Q: What does DD-r²SCANH give for Cl3 Mg1 Na1 [R3c, #161]?
A: The DD-r²SCANH E$_g$(min. direct) − E$_g$(fundamental) is 0.00 eV.

Q: What does DD-r²SCANH with spin-orbit coupling give for Cl1 F2 H1 Pb1 [P2$_1$/m, #11]?
A: The DD-r²SCANH E$_g$(min. direct) − E$_g$(fundamental) is 0.00 eV.

Task: estimate the DD-r²SCANH with spin-orbit coupling result for Ca1 O6 Ta2 [P$\bar{3}$, #147].
Answer: DD-r²SCANH E$_g$(min. direct) − E$_g$(fundamental) 0.02 eV

Q: What does DD-r²SCANH with spin-orbit coupling give for O6 Rb1 Te1 V1 [Ima2, #46]?
A: The DD-r²SCANH E$_g$(min. direct) − E$_g$(fundamental) is 0.09 eV.